Simulation summary

When bis(acetylacetonato)dicarbonylruthenium adsorbed on bare TiN(100) (1.78 nm² cell) is calculated with r2SCAN+rVV10 (remark: the adsorbed molecule has a nearly broken bond), the change in the cell's dipole moment on adsorption (positive if its positive end points outward) is -0.28 e Å, the change in work function on adsorption is 0.26 eV, the zero-point correction to the adsorption energy is -0.10 eV and the harmonic entropy of adsorption (250 °C, 1 bar) is -229 J/(mol K).